Relaxed structures from a DFT study of the aqueous equilibrium [Cu(H2O)6]²⁺ + C7H6N2 ⇌ [Cu(C7H6N2)(H2O)5]²⁺ + H2O; ligand, in any protonation state: benzimidazole

They can include metastable forms and fragments. Learned potentials proposed many of the starting structures.

A dissolved species (7 C, 1 Cu, 16 H, 2 N and 5 O atoms, charge +2, doublet), relaxed in B3LYP-D4 in a continuum of water:
31
pbc="F F F"
Cu 1.19 -1.01 0.646
C -1.228 2.149 -0.689
C -2.356 2.638 -1.356
C -3.205 1.69 -1.924
C -2.935 0.307 -1.83
C -1.81 -0.176 -1.165
C -0.948 0.767 -0.587
N 0.237 0.622 0.132
C 0.647 1.845 0.443
N -0.194 2.785 -0.024
H -2.555 3.708 -1.425
H -4.099 2.024 -2.455
H -3.627 -0.402 -2.291
H -1.606 -1.245 -1.095
H 1.548 2.08 1.006
O 2.196 -2.688 1.145
O 1.319 -1.706 -1.339
O 1.32 -0.334 2.649
O -0.653 -2.245 1.235
O 3.313 -0.127 0.353
H 3.443 0.213 -0.546
H 3.127 -2.505 1.357
H 1.548 -1.047 3.268
H 1.342 -2.676 -1.386
H -0.913 -2.86 0.531
H 3.476 0.636 0.93
H -0.077 3.789 0.099
H -1.434 -1.684 1.366
H 0.485 0.035 2.981
H 0.616 -1.436 -1.952
H 1.831 -3.147 1.921

A dissolved species (7 C, 1 Cu, 14 H, 2 N and 4 O atoms, charge +2, doublet), relaxed in B3LYP-D4 in a continuum of water:
28
pbc="F F F"
Cu -0.773 -1.703 -0.411
C 1.066 2.037 -0.799
C 1.716 3.142 -0.24
C 1.91 3.119 1.139
C 1.472 2.032 1.929
C 0.825 0.934 1.368
C 0.621 0.948 -0.019
N 0.019 0.025 -0.874
C 0.101 0.529 -2.1
N 0.716 1.725 -2.103
H 2.052 3.976 -0.858
H 2.413 3.96 1.622
H 1.648 2.054 3.007
H 0.49 0.095 1.979
H -0.275 0.051 -3.003
O -2.001 -1.117 1.365
O 0.949 -2.369 0.466
O -1.426 -3.604 -0.251
O -2.258 -1.431 -1.795
H -2.988 -2.07 -1.742
H 1.706 -1.762 0.403
H -0.96 -4.147 0.408
H -1.872 -1.686 2.14
H 0.889 2.292 -2.931
H 0.853 -2.564 1.414
H -2.679 -0.555 -1.761
H -1.841 -0.217 1.688
H -2.372 -3.694 -0.044

A dissolved species (7 C, 1 Cu, 12 H, 2 N and 3 O atoms, charge +2, doublet), relaxed in B3LYP-D4 in a continuum of water:
25
pbc="F F F"
Cu -1.707 -0.992 -0.746
C 1.046 1.263 1.417
C 2.335 1.783 1.567
C 3.26 1.45 0.58
C 2.912 0.628 -0.516
C 1.628 0.11 -0.662
C 0.691 0.441 0.326
N -0.65 0.093 0.473
C -1.082 0.671 1.588
N -0.104 1.377 2.182
H 2.597 2.417 2.416
H 4.28 1.834 0.654
H 3.672 0.393 -1.265
H 1.356 -0.528 -1.505
H -2.092 0.595 1.986
O -2.071 -2.319 0.7
O -2.805 -2.096 -1.973
O -1.589 0.393 -2.181
H -2.259 -3.236 0.433
H -0.943 1.104 -2.021
H -2.743 -3.062 -1.877
H -0.207 1.902 3.05
H -2.738 -1.915 -2.927
H -1.377 -2.373 1.381
H -1.411 0.066 -3.08

A dissolved species (7 C, 1 Cu, 16 H, 2 N and 5 O atoms, charge +2, doublet), relaxed in B3LYP-D4 in a continuum of water:
31
pbc="F F F"
Cu 0.467 1.343 -0.941
C -1.446 -1.963 0.797
C -1.505 -3 1.733
C -0.423 -3.117 2.603
C 0.675 -2.231 2.539
C 0.729 -1.198 1.606
C -0.354 -1.069 0.724
N -0.609 -0.165 -0.307
C -1.784 -0.497 -0.824
N -2.321 -1.561 -0.198
H -2.357 -3.681 1.775
H -0.423 -3.913 3.352
H 1.504 -2.36 3.239
H 1.58 -0.519 1.559
H -2.273 0.015 -1.65
O -1.226 2.616 -0.842
O 1.498 2.938 -1.627
O -0.035 1.013 -3.175
O 2.185 0.166 -1.264
O 1.088 2.121 1.131
H -3.216 -1.987 -0.429
H -1.745 2.511 -0.027
H -0.97 3.553 -0.864
H 1.959 2.77 -2.466
H 2.177 3.263 -1.011
H -0.954 1.255 -3.372
H 0.029 0.076 -3.416
H 2.286 -0.629 -0.714
H 3.012 0.664 -1.148
H 0.49 1.787 1.819
H 1.964 1.799 1.397

A dissolved species with 12 outer waters (7 C, 1 Cu, 40 H, 2 N and 17 O atoms, charge +2, doublet), relaxed in B3LYP-D4 in a continuum of water:
67
pbc="F F F"
Cu 0.262 0.565 0.381
C -2.081 3.359 -1.795
C -3.181 3.705 -2.585
C -4.087 2.687 -2.875
C -3.896 1.374 -2.39
C -2.797 1.035 -1.603
C -1.875 2.048 -1.305
N -0.701 2.045 -0.554
C -0.23 3.283 -0.59
N -1.016 4.101 -1.317
H -3.319 4.723 -2.951
H -4.963 2.908 -3.489
H -4.63 0.604 -2.637
H -2.666 0.021 -1.235
H 0.679 3.624 -0.103
O 1.424 -0.729 1.353
O 0.099 -0.622 -1.278
O 0.185 1.696 2.115
O -1.714 -0.513 1.329
O 2.379 1.317 -0.457
H 2.172 1.604 -1.365
H 2.29 -0.913 0.917
H 0.321 1.129 2.928
H 0.828 -1.304 -1.346
H -2.089 -1.075 0.621
H 2.53 2.124 0.08
H -0.843 5.091 -1.478
H -2.287 0.271 1.446
H -0.751 2.006 2.172
H -0.737 -1.148 -1.238
H 1.062 -1.631 1.57
O -1.179 -1.9 3.56
H -1.509 -1.4 2.767
H -1.963 -2.163 4.063
O -2.553 2.081 2.044
H -2.9 2.705 1.386
H -3.062 2.257 2.851
O 3.731 -1.791 0.364
H 3.758 -2.509 1.048
H 4.626 -1.428 0.296
O 0.655 -3.214 1.995
H 0.297 -3.608 1.166
H -0.097 -2.998 2.589
O 0.023 -4.057 -0.551
H 0.045 -4.986 -0.824
H 0.755 -3.607 -1.038
O 0.417 0.216 4.342
H 1.319 -0.115 4.473
H -0.128 -0.589 4.168
O 1.991 -2.454 -1.639
H 2.295 -2.122 -2.519
H 2.715 -2.253 -1
O -2.019 -2.279 -0.804
H -2.696 -2.51 -1.457
H -1.412 -3.057 -0.741
O 2.705 -1.192 -3.973
H 2.336 -1.554 -4.793
H 2.203 -0.359 -3.809
O 2.413 3.293 1.525
H 1.637 2.813 1.888
H 3.116 3.177 2.183
O 3.35 -3.757 2.198
H 3.691 -3.595 3.091
H 2.377 -3.614 2.261
O 1.291 1.051 -3.131
H 0.658 0.539 -2.58
H 0.746 1.595 -3.718

A dissolved species with 12 outer waters (7 C, 1 Cu, 38 H, 2 N and 16 O atoms, charge +2, doublet), relaxed in B3LYP-D4 in a continuum of water:
64
pbc="F F F"
Cu 0.22 -0.027 -0.296
C 2.702 3.274 -1.077
C 3.621 4.241 -0.655
C 3.979 4.221 0.691
C 3.438 3.268 1.584
C 2.521 2.308 1.161
C 2.152 2.318 -0.193
N 1.287 1.507 -0.922
C 1.318 1.955 -2.172
N 2.146 3.005 -2.315
H 4.036 4.972 -1.351
H 4.695 4.956 1.066
H 3.748 3.285 2.631
H 2.119 1.566 1.851
H 0.744 1.536 -2.996
O -0.647 1.132 1.537
O 1.814 -0.958 0.51
O -0.78 -1.632 0.273
O -1.277 0.466 -1.568
H -1.733 -0.31 -1.988
H 2.733 -0.589 0.471
H -0.309 -2.486 0.419
H -0.86 0.516 2.284
H 2.326 3.516 -3.199
H 1.649 -1.296 1.425
H -1.971 0.97 -1.06
H -0.103 1.838 1.916
H -1.715 -1.844 0.037
O -3.672 -1.39 2.246
H -4.184 -0.579 2.032
H -3.541 -1.82 1.373
O 2.61 4.391 -4.729
H 3.536 4.366 -5.019
H 2.401 5.337 -4.668
O -1.777 -4.868 -0.355
H -2.009 -5.8 -0.223
H -1.031 -4.68 0.257
O 1.035 -2.046 2.884
H 1.566 -2.096 3.693
H 0.182 -1.611 3.135
O -0.967 -3.845 -2.806
H -1.213 -4.279 -1.955
H -0.02 -3.655 -2.727
O -2.514 -1.627 -2.745
H -2.948 -1.479 -3.599
H -1.919 -2.416 -2.864
O -3.292 -2.551 -0.269
H -2.918 -3.46 -0.308
H -3.272 -2.221 -1.194
O 0.451 -3.965 1.028
H 0.728 -3.445 1.821
H 1.271 -4.175 0.556
O 4.404 -0.174 0.372
H 4.776 -0.361 -0.504
H 4.494 0.787 0.479
O -2.823 1.92 0.063
H -2.124 1.74 0.734
H -3.646 1.552 0.451
O -5.093 0.87 1.349
H -5.841 0.591 0.797
H -5.474 1.492 1.989
O -1.321 -0.733 3.376
H -2.195 -1.014 2.983
H -1.512 -0.463 4.287
